orthorhombic Cd₂F₅H₄N (Pnma)
functional: r2SCAN
volumetric mass density: 4.58 g/cc
energy above the convex hull of competing phases: 25 meV/atom
E_coh: 3.41 eV atom⁻¹

orthorhombic lithium magnesium oxide Li₄MgO₃ (Ibca)
functional: HSE06
magnetization M: 0.00 μB/atom

tetragonal HNTh (P4/nmm)
functional: r2SCAN
formation energy per atom: -1.42 eV atom⁻¹

AlVO(PO4) (C2/c), (100) surface
functional: r2SCAN
remark: may be polar
surface energy σ: 1.39 J/m2

Sc3InHfN5 (R3m)
functional: r2SCAN
shear modulus: 150 GPa
E: 367 GPa

triclinic aluminum titanium oxide AlTiO₃ (P1̄)
functional: r2SCAN+U
atomic volume: 9.6 Å³/atom

tetragonal AgAlBLiS₄ (I4̄), phosphorus atom occupying a sulfur lattice site (PS)
functional: r2SCAN, against HSE06's band edges
donor ionisation energy (EC − ED): 2.92 eV
acceptor CTL w.r.t. VBM: 1.31 eV
depth of the deepest CTL from the closest band edge: 1.31 eV
acceptor-related photoluminescence band maximum ħω_max: 1.79 eV
classical capture barrier: 3.12 eV

monoclinic calcium zinc tungsten oxide CaZnWO₅ (C2/m)
functional: r2SCAN
formation energy per atom: -2.42 eV atom⁻¹

half-Heusler yttrium platinum antimonide (210) surface
functional: r2SCAN
surface energy σ: 1.30 J/m2

rhombohedral Br₄F₂Hf₃Mo₄N₆S₈Zr₃ (R3)
functional: r2SCAN
formation energy per atom: -1.71 eV atom⁻¹

Mo2N3 (Cm), interstitial H
functional: r2SCAN
net spin moment change of the simulation cell after inserting one hydrogen atom: 1 μB

monoclinic Mo₁₆O₈₇SeV₁₆ (Cm)
functional: r2SCAN+rVV10
atomic volume: 13.6 Å³/atom

monoclinic Bi₂C₄O₆ (C2/m)
functional: an optimally tuned hybrid (PBE-based)
optimally tuned short-range exact-exchange fraction: 21.2 %
Wannier spread Ω of the orbital used for tuning: 1.01 Å²

Cs2TeO4 (Pnma)
functional: HSE06
calculated band-gap energy: 4.92 eV

orthorhombic F₂₄K₄RuSb₃ (Pmmm)
functional: r2SCAN
remark: the magnetic order is undecided
magnetization M: 0.09 μB/atom

orthorhombic bismuth magnesium nickel oxide Bi₂Mg₇NiO₁₁ (Aem2)
functional: r2SCAN+U
atomic volume: 11.1 Å³/atom